First-principles data

| formula | symmetry | system | functional | remark | result | experiment |
|---|---|---|---|---|---|---|
| Cr-substituted Pbca Hf₀.₅Zr₀.₅O₂ (antipolar orthorhombic), Cr/(all cations) = 6.25%, compensating O vacancy site fraction = 1.56% | - | stress-free, one quasi-random Hf15Zr15Cr2O63 cell | r2SCAN+rVV10 | - | volume/cation 32.99 Å³; total spin magnetic moment per cell, from a ferromagnetic starting configuration 6 μ_B | - |
| α-alumina | - | N interstitial, charge -1, C1 symmetry | r2SCAN | - | N–O bond length at the defect 1.494 Å; total magnetic moment (spin contribution) 0 μ_B | - |
| gas-phase reaction [Zn(OMe)2]2 → 2 Zn(OMe)2 | - | - | PBE0-D3(BJ) | not checked against measurements | 298 K dissociation enthalpy 162.1 kJ mol⁻¹; ΔrS(298 K, 1 bar) 161 J/(mol K) | - |
| nickel monosilicide | #62 | (101) surface, outer planes as cut: Ni/Ni/Ni/Ni at depths of 0.0/0.1/1.4/1.5 Å, axes: 5.2 × 3.4 × 5.6 Å | r2SCAN+rVV10//rev-vdW-DF2 | not checked against measurements | work function φ 4.00 eV | NiSi (Pnma): work function 4.82 eV |